Calculated properties

Crystal, Space group, Case, Theory, Energy separation of unfilled surface states below the conduction-band bottom [eV], Mean tensile surface stress (τ11 + τ22)/2 [N/m]
CdSiAsP (001), "I2₁2₁2₁, #24", terminated by a half layer of As over CdSi, r2SCAN, 0.43, 1.4
LiSrBi (101), "Pnma, #62", terminated by Bi over 2 Sr, r2SCAN+rVV10, 0.27, 0.2
Ba2ZnF6, I4/mmm, "(101) surface, ending in half a plane of F over Ba", r2SCAN, 0.23, 0.0
Li₄UO₅ (001), "I4/m, #87", terminated by Li₄UO₅ over Li₄UO₅, r2SCAN, 0.13, 1.0